Calculated properties

Calculations on a defect pair of a Si vacancy and H in an interstitial position (V_Si–H_i) in 4H-CSi (P63mc) (Si_h site, net magnetic moment 1 μB when the charge is 0 and 2 μB when it is -1) with DD-r2SCAN (remark: may be a broken-symmetry spin state; the spin is unsure; such barriers missed their lab check, and real ones can be far lower) yield a classical electron capture barrier at charge 0 from the configuration coordinate diagram of 2.28 eV, a Marcus electron-capture barrier, q = 0 of 2.16 eV, a classical h⁺ capture barrier (CCD curve crossing, q_initial = -1) of 1.93 eV and a non-radiative hole-capture barrier by Marcus theory, starting from charge state -1 of 1.78 eV.

Calculations on a defect pair of N replacing O and an O vacancy (N_O–V_O) in monoclinic HfO2 (P21/c) (on O bonded to 4 Hf at 2.20 Å on average and O bonded to 3 Hf at 2.08 Å on average, magnetization 1 μB per cell at charge +2 and 0 μB per cell at charge +1, not the lowest-energy form at charge +2) with DFT-r2SCAN (remark: one charge is never the lowest (negative U); the host also self-traps holes; from an extrapolated curve; such barriers missed their lab check, and real ones can be far lower) yield a classical h⁺ capture barrier (CCD curve crossing, q_initial = +1) of 0.17 eV and a non-radiative hole-capture barrier by Marcus theory, starting from charge state +1 of 0.18 eV.